First-principles data

Within PET-MAD (a learned potential), Pb hopping along Si³⁺-Ge(for Si³⁺)-O at a Si(001)/SiO2 interface, model B (entry 1: Si-Si 2.26 Å, Si-O-Si 123°) at +2.5% strain is found to have a ΔE of the hop of -0.200 eV. P migration along the Si⁰-Si¹⁺-O path at a rough Si(001)/SiO<sub>2</sub> interface (entry 29, Si-Si bond length 2.36 Å, Si-O-Si bond angle 144°) was studied in r2SCAN (CP2K, on a learned potential's structure), where its ΔE of the hop equals 0.590 eV. Within r2SCAN (CP2K, relaxed, basis: TZVP, force limit: 0.025), across-type hop 2 of one Si atom along Si³⁺–Ge–Si⁴⁺ at the Si(001)–SiO<sub>2</sub> boundary (model A, 124° Si–O–Si bridge with its O replaced by Ge) is found to have a ΔE of the hop of 0.190 eV. Si migration along the Si⁰-Si²⁺-NH path (NH replacing O) at the Si(001)/SiO<sub>2</sub> interface (model A, entry 21, Si-Si bond length 2.36 Å, Si-O-Si bond angle 139°) was studied in HSE06 hybrid DFT, where its ΔE of the hop equals -0.480 eV. the silicon atom hopping along the O-Si⁴⁺-O linkage in model E of the amorphous SiO<sub>2</sub> network (around site 32, Si-O-Si bond angles of 120° and 133°) at a strain of +1.5% was studied in r2SCAN (VASP, relaxed, arrangements: 3), where its ΔE of the hop equals 0.530 eV. Te migration at the Si(001)/SiO<sub>2</sub> interface along O-Si⁴⁺-AlH (AlH replacing O, model B, site 30, Si-O-Si angles 153° and 157°) was studied in r2SCAN (VASP, relaxed, mesh: 1, repeats: 2x2x1, spin orbit: False), where its ΔE of the hop equals -2.31 eV. an atom of arsenic moving across linkage 21 (Si²⁺-O-Si⁴⁺, bond angle of 150 degrees) at the -1.2%-strained model B interface between Si(001) and SiO<sub>2</sub> was studied in HSE06 (VASP, on relaxed structures, arrangements: 3), where its ΔE of the hop equals 0.330 eV. O hopping along Si⁰-Si³⁺-O at a Si(111)/SiO2 interface, model E (entry 15: Si-Si 2.37 Å, Si-O-Si 124°) at -1.5% strain with charge +1 was studied in HSE06 (CP2K, on relaxed structures, mesh: 1), where its ΔE of the hop equals 5.90 eV. Within r2SCAN (CP2K, relaxed, arrangements: 6, cutoff ry: 1400, force limit: 0.015, mesh: 1, spin orbit: False), a-SiO<sub>2</sub> model B, Se migration path Si(4+)-O-Al (Si(4+) replaced by Al, across #1, Si-O-Si 114 deg, strain -2.1%, charge -1) is found to have a ΔE of the hop of -0.590 eV. Within HSE06 hybrid DFT, B hopping along Si⁰-Si²⁺-O at a Si(110)/SiO2 interface, model E (entry 30: Si-Si 2.35 Å, Si-O-Si 138°) with charge +1 is found to have a ΔE of the hop of -1.20 eV. Ge migration along the Si³⁺–O–Si⁴⁺ path in a-SiO<sub>2</sub> containing an oxygen vacancy (across site 4, Si–O–Si angle 119°) was studied in HSE06 hybrid DFT, where its ΔE of the hop equals 0.07 eV. Within HSE06 (VASP, on relaxed structures, arrangements: 3), H hopping along Si⁰-Si²⁺-O at a Si(001)/SiO2 interface, model A (entry 30: Si-Si 2.39 Å, Si-O-Si 141°) at +1.0% strain with charge +1 is found to have a ΔE of the hop of 0.130 eV.